Ga2AlAs3 (space group P3m1, No. 156), -1.6% biaxial strain in the (10-10) plane by PBE+D4 -> calculated band gap 0.84 eV